First-principles data

According to r2SCAN, Ru2ZnSn in Fm-3m has a partial DOS of Ru 4d states at EF per eV and Ru atom of 1.50, a partial DOS of Zn 3d states at EF per eV and Zn atom of 0.041, a partial DOS of Sn 5s states at EF per eV and Sn atom of 0.023 and a partial DOS of Sn 5p states at EF per eV and Sn atom of 0.16.
According to r2SCAN+rVV10, K2ScPaTe4 in P2/m has a partial DOS of Sc 3d states at EF per eV and Sc atom of 0.73, a partial DOS of Pa 6d states at EF per eV and Pa atom of 0.38, a partial DOS of Pa 5f states at EF per eV and Pa atom of 1.14, a partial DOS of Te 5s states at EF per eV and Te atom of 0.003 and a partial DOS of Te 5p states at EF per eV and Te atom of 0.037.
According to r2SCAN, FeCoP in P-62m has a partial DOS of Fe 3d states at EF per eV and Fe atom of 0.15, a partial DOS of Co 3d states at EF per eV and Co atom of 0.25 and a partial DOS of P 3p states at EF per eV and P atom of 0.032.
At the r2SCAN+rVV10 level, Gd2CoSiI2 in P3m1 shows a partial DOS of Gd 5d states at EF per eV and Gd atom of 0.23, a partial DOS of Gd 4f states at EF per eV and Gd atom of 0.016, a partial DOS of Co 3d states at EF per eV and Co atom of 0.82, a partial DOS of Si 3p states at EF per eV and Si atom of 0.27 and a partial DOS of I 5p states at EF per eV and I atom of 0.027.
At the r2SCAN level, Ca4Pt3Au in Pmm2 shows a partial DOS of Ca 3d states at EF per eV and Ca atom of 0.17, a partial DOS of Pt 5d states at EF per eV and Pt atom of 0.094 and a partial DOS of Au 5d states at EF per eV and Au atom of 0.023.
At the r2SCAN level, ordered Mg2.5Zn0.5Ga in P63/mmc shows a partial DOS of Zn 3d states at EF per eV and Zn atom of 0.012, a partial DOS of Ga 4s states at EF per eV and Ga atom of 0.038 and a partial DOS of Ga 4p states at EF per eV and Ga atom of 0.39.
According to r2SCAN, CaAu4As in F-43m has a partial DOS of Ca 3d states at EF per eV and Ca atom of 0.19, a partial DOS of Au 5d states at EF per eV and Au atom of 0.075, a partial DOS of As 4s states at EF per eV and As atom of 0.053 and a partial DOS of As 4p states at EF per eV and As atom of 0.95.
At the r2SCAN level, Zr5CSb3 in P63/mcm shows a partial DOS of Zr 4d states at EF per eV and Zr atom of 1.01, a partial DOS of C 2p states at EF per eV and C atom of 0.23, a partial DOS of Sb 5s states at EF per eV and Sb atom of 0.030 and a partial DOS of Sb 5p states at EF per eV and Sb atom of 0.14.
According to r2SCAN, ScMgRhIn3 in Pmma has a partial DOS of Sc 3d states at EF per eV and Sc atom of 0.65, a partial DOS of Rh 4d states at EF per eV and Rh atom of 0.21, a partial DOS of In 5s states at EF per eV and In atom of 0.020 and a partial DOS of In 5p states at EF per eV and In atom of 0.21.
According to r2SCAN, Ti6ZnAs2 in P-62m has a partial DOS of Ti 3d states at EF per eV and Ti atom of 0.98, a partial DOS of Zn 3d states at EF per eV and Zn atom of 0.063, a partial DOS of As 4s states at EF per eV and As atom of 0.007 and a partial DOS of As 4p states at EF per eV and As atom of 0.064.
According to r2SCAN, Fe3GeC in C2/c has a partial DOS of Fe 3d states at EF per eV and Fe atom of 0.30, a partial DOS of Ge 4s states at EF per eV and Ge atom of 0.013, a partial DOS of Ge 4p states at EF per eV and Ge atom of 0.047 and a partial DOS of C 2p states at EF per eV and C atom of 0.056.
According to r2SCAN, ordered In0.25Ga0.75 in Cmcm has a partial DOS of In 5s states at EF per eV and In atom of 0.13, a partial DOS of In 5p states at EF per eV and In atom of 0.23, a partial DOS of Ga 4s states at EF per eV and Ga atom of 0.077 and a partial DOS of Ga 4p states at EF per eV and Ga atom of 0.25.